Computed values

beta-cristobalite silica [#122] / PET-OMat-S (machine-learned potential) / energy relative to the rutile phase: -195.2 meV per atom